{"formula": "clean NiSi(010) surface (indexed in Pnma with b as the shortest axis)", "case": "F atom (bonded to Si of the surface) of reacted CF2 (split into CF (on Ni and Si) and F (on Si)), at a coverage of 0.89/nm²", "xc": "RPBE ΔSCF on r2SCAN+rVV10 geometries", "remark": "not checked against measurements; the thin slab distorts; the surface is metastable, as it has a lower form; other products may be lower", "chemical shift of the fluorine 1s binding energy relative to fluorine bonded to carbon in CF2 vapour, corrected by adding the work function of the adsorbate-free surface [eV]": -5.90}
{"formula": "reactant-complex minimum on the gas-phase potential energy surface for the protolysis Al(CH3)3 + CH3CH(CH3)OH → Al(CH3CH(CH3)O)(CH3)2 + CH4", "case": "multiplicity = 1", "xc": "PBE0-D3(BJ)//ωB97X-D3(BJ)", "remark": "not checked against measurements", "enthalpy relative to the separated reactants at 298 K [kJ/mol]": -83.6}
{"formula": "loss of one H atom from adsorbed SiH4 to the Mo(110) surface, leaving SiH3* and H*, at an oxygen precoverage of 8.0 atoms per nm²", "case": "in-plane cell area 1.12 nm²", "xc": "r2SCAN+rVV10//rev-vdW-DF2", "remark": "the same calculation in rev-vdW-DF2 missed its lab check on clean surfaces' barriers; the layer rearranges into a higher form than its reference, and a lower one may exist; the clean surface's value is doubtful; the top lies below the separated reactants or products", "ΔEa,app (covered − clean), with gas-phase reference states [eV]": 0.51}
{"formula": "4H-SiC", "sg": "P63mc", "case": "Si-site vacancy complexed with Si-site Ti, 4H polytype, charge -3, spin 1/2, on the hexagonal site of Si and the quasi-cubic site of Si, about C1 symmetry, nucleus: Si with 4 C at 1.83 to 1.91 Å, 1.83 Å from the atom with the most spin, the lower in isotropic coupling's size of 2 such", "xc": "HSE06", "remark": "the isotropic part lacks core polarization", "²⁹Si HFC Axx (principal value of smallest magnitude) [MHz]": 29.4, "²⁹Si principal hyperfine coupling constant (intermediate in magnitude) [MHz]": 30.5, "silicon-29 hyperfine interaction along the principal axis of strongest coupling [MHz]": 32.9}